HSE06 on r²SCAN geometries run on a-InGaZnO (In:Ga:Zn = 4:1:1), O atom (bonded to 4 In; 3.52 Å from the defect) at an O vacancy (charge +2; the missing O was bonded to 3 In and 1 Zn; nearest metals In at 2.4 Å, In at 2.6 Å, Zn at 2.6 Å, In at 2.7 Å and In at 3.3 Å) (remark: such values missed their lab check; a learned potential made the glass) finished: ¹⁷O quadrupole coupling C_Q (eQV_zz/h) = -2.58 MHz
HSE06 hybrid DFT run on ZrO₂/SiO₂ on a (001)-oriented silicon substrate, O atom (bonded to 1 Si at 1.60 Å and 1 Zr at 1.97 Å with an angle of 144°; 0.4 Å into the amorphous SiO2 from the SiO2/ZrO2 interface nearest the channel's lower face) in a stack (remark: one small model of the interface) finished: q_IAO(O) in the ground state = -0.86 e
HSE06 ΔSCF on r²SCAN+rVV10 geometries run on β-Si3N4(0001) with 6.0 NH2 and 6.0 NH per nm², C atom (bonded to 3 H and B; one of 3 alike) of intact adsorbed BMe3, coverage 0.67 per nm² (remark: its lab check passed, but had no case like this) finished: C 1s core ionization energy (relative to the vacuum level of the surface with no adsorbate, calibrated using one experimental peak) = 287.04 eV
r²SCAN on r²SCAN+rVV10 geometries run on adsorbate-free Si(100) with buckled Si-Si dimers in a p(2×2) arrangement, surface Si atom (bonded to 3 Si, and to I of the adsorbate; 0.3 Å below the adsorbate-free surface's top heavy atom) beside reacted HI (split into I (on Si) and H (on Si)), θ = 0.85 nm⁻² (remark: other products may be lower) finished: Bader charge on Si in the ground state = 0.31 e, net Bader charge of the core-ionized silicon atom, core-hole charge included = -0.95 e
rev-vdW-DF2 run on AlH₂I* → AlHI* + H* on Cu(111) (remark: this method missed its lab check) finished: activation barrier relative to the adsorbed reactant = 0.09 eV, apparent activation barrier, referenced to the gas-phase reactant = -1.88 eV
LAK + a Boltzmann-Landauer line model run on polycrystalline C11b MoSi2 interconnect line with no liner, trench aspect ratio (depth:width) of 2, 295 K, walls fully diffuse, grain size = linewidth (remark: not checked against measurements; some of the line model's inputs missed their lab checks; the grain boundaries' resistance may depend on the cell; the grain boundaries' resistance may not be converged) finished: normalized line resistance R/L for a 8 nm trench width = 44400 Ω/μm, normalized line resistance R/L for a 10 nm trench width = 22900 Ω/μm, normalized line resistance R/L for a 15 nm trench width = 6920 Ω/μm, normalized line resistance R/L for a 20 nm trench width = 2970 Ω/μm, normalized line resistance R/L for a 50 nm trench width = 210 Ω/μm
r2SCAN meta-GGA run on Ge-doped polar orthorhombic ZrO₂ (Pca2₁) with Ge on 6.25% of cation sites, film orientation (111), +1% biaxial strain, Zr₃₀Ge₂O₆₄ simulation cell, one quasi-random structure (remark: not checked against measurements) finished: ⟨ε^S⟩, static relative permittivity = 29.3, out-of-plane static dielectric constant at fixed strain = 30.1, one third of the trace of the optical dielectric tensor = 4.96, static relative permittivity ε_r along the long axis a at constant strain = 21.0, ε_22^S (static) = 33.0, static dielectric constant along the polar c axis at fixed strain = 34.0
ωB97M-V//PBE0-D3(BJ) run on gas-phase reaction TaF4(OiPr) → TaHF4 + Me2CO (remark: not checked against measurements) finished: reaction enthalpy at 298 K = 213.5 kJ mol⁻¹, reaction free energy at 298 K and 1 bar = 166 kJ mol⁻¹, reaction free energy at 500 K and 1 bar = 131 kJ mol⁻¹, reaction free energy at 700 K and 1 bar = 96 kJ mol⁻¹